crystal & symmetry & system & theory & remark & result \\
\hline
(100) Ag₂Cu₃ surface & P4/mmm, #123 & 4.2 Å film & LDA & - & electronic density of states near the Fermi level (within about 0.2 eV) 0.318 states/eV per atom \\
WTiMo2Te8 & P1 & - & r2SCAN+rVV10 & - & electronic density of states near the Fermi level (within about 0.4 eV) 0.445 states/eV per atom \\
Ge2SeTe & Cm & (010) surface, 4.0 Å film & r²SCAN & - & calculated energy gap 1.06 eV \\
(100) ZrIrSi surface & Pnma, #62 & 13.0 Å film & GGA-PBEsol & - & vacuum work function 4.83 eV \\
Hf3ZrIn4N8 & I4mm & - & PET-MAD-S 1.6 (machine-learned potential) & - & heat of formation -0.87 eV/atom \\
Ba5Nb4O15 & P-3m1 & Sb substituting for Nb (3-fold site), 1 in 4 & GGA-PBEsol & - & substitution energy E_sub 5.33 eV \\
La4Au2Ag3 & P-3m1 & neutral Ag vacancy (11-fold site), 36-atom cell, from the pure elements & GGA-PBEsol & - & formation energy 0.75 eV \\
(100) Ta₂WSi₂ surface & P4/mbm, #127 & 13.1 Å film & optB88-vdW & - & electronic density of states near the Fermi level (within about 0.2 eV) 0.416 states/eV per atom \\
americium(III) chloride (AmCl₃) & P6₃/m, #176 & (0001) surface, 8.2 Å film & GGA-PBEsol & doubtful & electronic density of states near the Fermi level (within about 0.2 eV) 1.740 states/eV per atom; spin polarisation of the electronic states near the Fermi level 100 % \\
Au2In & I4/mcm & (101) surface, 13.6 Å film & r²SCAN & - & vacuum work function 4.61 eV \\
Ag2B2SSe3 & C2 & Te substituting for Se (site 1 of 2), 1 in 12 & LDA & - & calculated widest gap in the density of states around EF 1.428 eV; calculated highest occupied to lowest unoccupied eigenvalue gap 1.428 eV \\
Ti₃Sn & Pm-3n, #223 & neutral Ti vacancy, 32-atom cell, Sn-rich & PET-OMAD-S (machine-learned potential) & - & formation energy 1.22 eV \\
Zr4NiZn3 & P4/mmm & - & HSE & - & calculated energy gap 0.00 eV \\
V9Cu & Cmmm & - & r²SCAN & - & calculated energy gap 0.00 eV \\
ordered HfSe₁.₅Te₀.₅ & Pm, #6 & - & GGA-PBEsol & - & electronic density of states near the Fermi level (within about 0.2 eV) 0.114 states/eV per atom \\
VGe₂O₆ & C2/c, #15 & - & r²SCAN & - & B0 93 GPa \\
Co₃PtNi₂ & P3m1, #156 & - & r²SCAN & - & a 2.567 Å; lattice parameter c 12.31 Å; crystal density 11.57 g/cm^3; mean nearest-neighbour distance 2.470 Å; separation of the closest pair of atoms 2.429 Å \\
Al5PAsSb3 & R3m & Ge substituting for Al (next to 3 P and 1 Sb), 1 in 20 & LDA & doubtful: it includes the strain energy of another functional's geometry & substitution energy E_sub 1.48 eV \\
SrLaIr & P3m1 & neutral La-on-Ir antisite, 27-atom cell & GGA-PBEsol & - & electronic density of states near the Fermi level (within about 0.4 eV) 0.722 states/eV per atom \\
cubic scandium nitride & - & neutral Sc vacancy, 32-atom cell, Sc-rich & r²SCAN & - & formation energy 10.16 eV \\
CeCrS3 & Pnma & (010) surface, 7.4 Å film & GGA-PBEsol & - & mean nearest-neighbour distance 2.379 Å; slab thickness d between the centres of the outermost atoms 6.137 Å; separation of the closest pair of atoms 2.246 Å \\
RuAl2 & Fddd & C substituting for Al, 1 in 32 & r²SCAN & - & a 4.704 Å; cell parameter along the b axis 7.974 Å; lattice parameter c 8.783 Å; ⟨d⟩ from the doped site to its 10 NNs 2.605 Å; relative change in volume per atom -0.141 % \\
Cd5HgSe6 & P31m & - & Stillinger-Weber (force field) & - & volume per atom 27.8 Å³ per atom \\
GaB2P2Sb & P3m1 & (11-20) surface, 5.4 Å film & HSEsol & doubtful: it includes the strain energy of another functional's geometry & surface formation energy 1.11 J/m^2 \\